{"formula": "a-Al2O3 with an OH site density of 7.2 sites/nm²", "case": "reaction MoOF4 → MoOF3* + F* at a full inhibitor layer of acetylacetone (enol) (bound by Hacac + OH* → C5H7O2* + H2O; 3.6 per nm²), less one molecule per cell,, 1.11 nm² supercell", "xc": "r2SCAN+rVV10", "remark": "not checked against measurements; from a constrained structure, not a true saddle; one patch of a glass that a learned potential made; the slab has a lower form; the true top may be higher", "E_TS − E(separated reactants) [eV]": -0.97, "activation barrier from the adsorbed state [eV]": 0.32, "shift of the transition-state energy by the inhibitor, inhibited less uninhibited surface, each at its best site [eV]": -0.28}
{"formula": "clean W(110) surface", "case": "reaction [C4H7O]* + Hf(NEtMe)4 → NEtMe* + [C4H7O]Hf(NEtMe)3* (Hf(NEtMe)4 = tetrakis(ethylmethylamido)hafnium) at a full inhibitor layer of butanal (bound by butanal → C4H7O* + ½ H2; 4.0 per nm²), less one molecule per cell,, 1.48 nm² supercell", "xc": "r2SCAN+rVV10", "remark": "not checked against measurements; from a constrained structure, not a true saddle", "E_TS − E(separated reactants) [eV]": 1.22, "activation barrier from the adsorbed state [eV]": 2.34}
{"formula": "clean Ru(0001) surface", "case": "reaction MoCl5 → MoCl5* (between the inhibitors) at a full inhibitor layer of acetylacetone (enol) (bound by Hacac → C5H7O2* + ½ H2; 2.5 per nm²), 1.57 nm² supercell", "xc": "optB88-vdW//r2SCAN+rVV10", "remark": "not checked against measurements; the inhibitors move aside, over an unknown barrier; the top may be a constrained point on the way into the layer", "E_TS − E(separated reactants) [eV]": -1.05}
{"formula": "a-TiO2 with an OH site density of 4.1 sites/nm²", "case": "reaction O-H* + MoCl5 → O-MoCl4* + HCl at a full inhibitor layer of bis(dimethylamino)dimethylsilane (bound by SiMe2(NMe2)2 + H* → SiC4H12N* + C2H7N; 2.0 per nm²), less one molecule per cell,, 1.46 nm² supercell", "xc": "rev-vdW-DF2//r2SCAN+rVV10", "remark": "not checked against measurements; one patch of a glass that a learned potential made", "E_TS − E(separated reactants) [eV]": -0.36, "activation barrier from the adsorbed state [eV]": 0.90, "shift of the transition-state energy by the inhibitor, inhibited less uninhibited surface, each at its best site [eV]": 0.35, "ΔE_r for forming the adsorbed products from the non-interacting reactants [eV]": -1.18, "overall energy change of reaction from isolated reactants to isolated products [eV]": -0.82}
{"formula": "amorphous Si3N4 with 4.3 NH2 and 4.3 NH per nm²", "case": "reaction N-H* + Ru(tmm)(CO)3 → N-Ru(CO)3(tmm·H)* (Ru(tmm)(CO)3 = tricarbonyl(trimethylenemethane)ruthenium) at a full inhibitor layer of benzotriazole (bound by benzotriazole + NH2* → C6H4N3* + NH3; 3.4 per nm²), less one molecule per cell,, 1.16 nm² cell", "xc": "ωB97M-V//r2SCAN+rVV10", "remark": "not checked against measurements; from a constrained structure, not a true saddle; its edge-sharing tetrahedra may be unusually reactive; one patch of a glass that a learned potential made; the slab has a lower form; the true top may be higher", "E_TS − E(separated reactants) [eV]": 0.64, "activation barrier from the adsorbed state [eV]": 1.46, "shift of the transition-state energy by the inhibitor, inhibited less uninhibited surface, each at its best site [eV]": 0.09}
{"formula": "a-SiO2 with an OH site density of 4.1 sites/nm²", "case": "reaction [C2H3O2]* + Ru(cymene)(chd) → [C2H3O2]Ru(cymene)* + chd (Ru(cymene)(chd) = (1,3-cyclohexadiene)(p-cymene)ruthenium) at a full inhibitor layer of acetic acid (bound by AcOH + OH* → C2H3O2* + H2O; 3.4 per nm²), less one molecule per cell,, 1.45 nm² supercell", "xc": "rev-vdW-DF2//r2SCAN+rVV10", "remark": "not checked against measurements; from a constrained structure, not a true saddle; one patch of a glass that a learned potential made; the slab has a lower form; the true top may be higher", "E_TS − E(separated reactants) [eV]": 2.22, "activation barrier from the adsorbed state [eV]": 3.06}
{"formula": "carbon-doped oxide (SiCOH) with two CH3 for every three Si (amorphous Si27C18O45H54 model)", "case": "reaction Si-O + HF → Si-F + H-O of one molecule with one Si-O bond, one representative site, d(Si–O) = 1.63 Å, ∠Si–O–Si = 145°, attacked Si bound to 3 O + 1 C, leaving O to 2 Si", "xc": "r2SCAN on r2SCAN+rVV10 geometries", "remark": "barely checked against measurements; the glass is a bond-switching model; probably about 0.2 eV too low, to judge by coupled cluster on molecules", "relative TS energy ΔE_TS (w.r.t. the gas-phase reactant and guest-free glass) [eV]": 1.04, "barrier to reaction from the molecule's energetically most favourable state beside the bond [eV]": 1.33}
{"formula": "amorphous SiN:H containing 20 at.% hydrogen (modeled as Si44N62H26)", "case": "reaction Si-N + HF → Si-F + H-N of one molecule with one Si-N bond, single reaction site chosen for low E_product, 1.86 Å bond, first shell of attacked Si: 4 N, of leaving N: 3 Si, θ at N = 120° and 128° relative to the bond", "xc": "r2SCAN on r2SCAN+rVV10 geometries", "remark": "barely checked against measurements; the glass is a bond-switching model; probably about 0.2 eV too low, to judge by coupled cluster on molecules", "relative TS energy ΔE_TS (w.r.t. the gas-phase reactant and guest-free glass) [eV]": 0.93, "barrier to reaction from the molecule's energetically most favourable state beside the bond [eV]": 0.70}
{"formula": "bare Cu(111)", "case": "reaction [C6H6N]* + Ru(EtCp)2 → EtCp* + [C6H6N]Ru(EtCp) (Ru(EtCp)2 = bis(ethylcyclopentadienyl)ruthenium) at a full inhibitor layer of aniline (bound by aniline → C6H6N* + ½ H2; 5.4 per nm²), 1.48 nm² cell", "xc": "optB88-vdW//r2SCAN+rVV10", "remark": "not checked against measurements; a surface atom is drawn up, over an unknown barrier; from a constrained structure, not a true saddle", "E_TS − E(separated reactants) [eV]": 2.23, "activation barrier from the adsorbed state [eV]": 2.85}
{"formula": "clean Mo(110) surface", "case": "reaction [C2H5O]* + Hf(NMe2)4 → NMe2* + [C2H5O]Hf(NMe2)3 (Hf(NMe2)4 = tetrakis(dimethylamido)hafnium) at a full inhibitor layer of ethanol (bound by EtOH → C2H5O* + ½ H2; 5.9 per nm²), less one molecule per cell,, 1.54 nm² supercell", "xc": "rev-vdW-DF2//r2SCAN+rVV10", "remark": "not checked against measurements; the reference layer relaxed to a lower form; the top may be a constrained point on the way into the layer", "E_TS − E(separated reactants) [eV]": 2.14}
{"formula": "borophosphosilicate glass with a 3:2:14 molar ratio of boron to phosphorus to silicon (model composition Si28B6P4O75)", "case": "reaction Si-O + H2 → Si-H + H-O of one molecule with one Si-O bond, local geometry of one site selected for a low transition state: Si–O 1.61 Å, Si–O–Si 149°, 4 O nearest neighbours at the attacked Si, 2 Si at the leaving O", "xc": "PBE0-D3(BJ) on r2SCAN+rVV10 geometries", "remark": "barely checked against measurements; the glass is a bond-switching model; other bonds change too; probably about 0.2 eV too low, to judge by coupled cluster on molecules", "relative TS energy ΔE_TS (w.r.t. the gas-phase reactant and guest-free glass) [eV]": 1.66, "barrier to reaction from the molecule's energetically most favourable state beside the bond [eV]": 1.55}
{"formula": "a-HfO2 with an OH site density of 6.7 sites/nm²", "case": "reaction [I]* + Hf(NMe2)4 → NMe2* + [I]Hf(NMe2)3 (Hf(NMe2)4 = tetrakis(dimethylamido)hafnium) at a full inhibitor layer of iodoethane (bound by EtI → C2H5* + I*; 1.7 per nm²), less one molecule per cell,, 1.19 nm² supercell", "xc": "optB88-vdW//r2SCAN+rVV10", "remark": "not checked against measurements; from a constrained structure, not a true saddle; one patch of a glass that a learned potential made; the constraint may raise the top", "E_TS − E(separated reactants) [eV]": -0.40, "activation barrier from the adsorbed state [eV]": 1.22}
{"formula": "non-crystalline SiCN hydrogenated to 39 at.% H (cell formula Si36N22C28H54)", "case": "reaction Si-H + H2 → Si-H + H2 of one molecule with one Si-H bond, at a representative 1.48 Å Si–H bond, with the attacked Si coordinated by 1 H, 1 N and 2 C, and the leaving H by 1 Si", "xc": "rev-vdW-DF2 on r2SCAN+rVV10 geometries", "remark": "barely checked against measurements; the glass is a bond-switching model; other bonds change too; probably about 0.2 eV too low, to judge by coupled cluster on molecules", "relative TS energy ΔE_TS (w.r.t. the gas-phase reactant and guest-free glass) [eV]": 2.51, "barrier to reaction from the molecule's energetically most favourable state beside the bond [eV]": 2.67}
{"formula": "non-crystalline GeS2", "case": "reaction Ge-S + HF → Ge-F + H-S of one molecule with one Ge-S bond, attack at the Ge of one GeS4 unit, 2.27 Å bond taken as typical, leaving S shared by 2 Ge with a bridging angle of 82°", "xc": "r2SCAN on r2SCAN+rVV10 geometries", "remark": "barely checked against measurements; a learned potential made the glass; probably about 0.2 eV too low, to judge by coupled cluster on molecules", "relative TS energy ΔE_TS (w.r.t. the gas-phase reactant and guest-free glass) [eV]": 1.08, "barrier to reaction from the molecule's energetically most favourable state beside the bond [eV]": 1.25}
{"formula": "clean TiN(100)", "case": "reaction [C6H6N]* + MoO2Br2 → Br* + [C6H6N]MoO2Br at a full inhibitor layer of aniline (bound by aniline → C6H6N* + ½ H2; 4.5 per nm²), 1.78 nm² supercell", "xc": "optB88-vdW//r2SCAN+rVV10", "remark": "not checked against measurements; from a constrained structure, not a true saddle; the top may be a constrained point on the way into the layer", "E_TS − E(separated reactants) [eV]": 1.67}
{"formula": "carbon-doped oxide (SiCOH) with one CH3 for every three Si (amorphous Si30C10O55H30 model)", "case": "reaction Si-O + H2 → Si-H + H-O of one molecule with one Si-O bond, one site selected for low final-state energy, d(Si–O) = 1.63 Å, ∠Si–O–Si = 145°, attacked Si with 3 O and 1 C neighbors, leaving O with 2 Si", "xc": "rev-vdW-DF2 on r2SCAN+rVV10 geometries", "remark": "barely checked against measurements; the glass is a bond-switching model; probably about 0.2 eV too low, to judge by coupled cluster on molecules", "relative TS energy ΔE_TS (w.r.t. the gas-phase reactant and guest-free glass) [eV]": 2.47, "barrier to reaction from the molecule's energetically most favourable state beside the bond [eV]": 2.54}